DFT results

compound  symmetry  case  functional  remark  result
ordered ZnSe₀.₂₅S₀.₇₅  P4̄3m  -  LAK  doubtful: it includes the strain energy of another functional's geometry  formation energy -1.04 eV/atom
ordered Sn₀.₅Ge₀.₅O₂  Cmmm  -  DFT-PBEsol  -  lattice constant a 6.451 Å; lattice constant b 6.562 Å; lattice constant c 3.058 Å; density 6.552 g/cm³; mean distance to the nearest neighbour 1.929 Å; shortest distance between two atoms 1.884 Å
(112̄0)-oriented CdSnAs₂ surface  R3̄m  film 6.0 angstroms in thickness  DFT-r2SCAN  -  work function 4.59 eV
(101̄0)-oriented VMoN₂ surface  P3̄m1  film 7.2 angstroms in thickness  DFT-PBE  -  density of states within about 0.2 eV of the Fermi level 0.638 states/eV per atom
Ta₃Te₂S₄  -  two-dimensional crystal  DFT-PBEsol  -  mean distance to the nearest neighbour 2.517 Å; height between the outermost atoms 3.883 Å; lattice constant a 5.905 Å; lattice constant b 10.24 Å; mean distance from S to its 3 nearest neighbours 2.453 Å; mean distance from Te to its 3 nearest neighbours 2.791 Å
(112̄0)-oriented wurtzite CdTe surface  P6₃mc  film 4.6 angstroms in thickness  MACE-MPA-0 (machine-learned potential)  -  surface energy 0.14 J/m2
(100)-oriented BaNi₂PAs surface  I4mm  film 4.0 angstroms in thickness  DFT-PBEsol  -  density of states within about 0.2 eV of the Fermi level 0.479 states/eV per atom
(110)-oriented LiZnN surface  F4̄3m  film 10.3 angstroms in thickness  DFT-PBEsol  -  surface energy 1.16 J/m2
Cs2Y2Hg2SeS5  Amm2  -  MACE-MPA-0 (machine-learned potential)  -  transverse speed of sound in a polycrystal 1.718 km/s; elastic Debye temperature 181.7 K
wurtzite ZnTe  -  neutral zinc vacancy, Zn-rich case, periodic cell with 36 atoms  MACE-MPA-0 (machine-learned potential)  -  formation energy 2.00 eV
(100)-oriented MnVO₄ surface  Cmmm  film 12.6 angstroms in thickness  DFT-PBEsol  -  magnetic moment 0.54 μB/atom
Al4P2AsSb  R3m  (11-20) surface, 6.1 Å film  DFT-PBE  -  ionization potential 5.12 eV
ordered Ge₀.₅Si₂.₅N₄  Pm  neutral nitrogen vacancy (site 3 of 8), supercell of 28 atoms  DFT (LDA)  doubtful  calculated widest gap near the Fermi level 0.994 eV
NiAs-type PtSb  P63/mmc  Au substituting for Pt, 1 in 16  DFT-PBE  -  density of states within about 0.4 eV of the Fermi level 0.490 states/eV per atom
W₃MoSe₄Te₄  P3m1  -  DFT (LDA)  -  calculated widest gap near the Fermi level 0.232 eV; calculated gap between filled and empty levels 0.232 eV
Sc₂ZnO₄  Fd3̄m  -  DFT-PBEsol  -  static dielectric constant 16.8